DFT results

## ZnIn2TeS3 (Pm, monoclinic), orbitals: In S Te Zn
r²SCAN+rVV10 results
Te p contribution to the monolayer valence band maximum: 91 %
Zn s-orbital character of the VBM in the freestanding monolayer: 0.00 %
contribution of zinc d orbitals to the top of the valence band of an isolated single layer: 2 %
In s contribution to the monolayer conduction band minimum: 45 %
In p-projected share of the lowest unoccupied states of the isolated monolayer: 3 %
S s contribution to the monolayer conduction band minimum: 17 %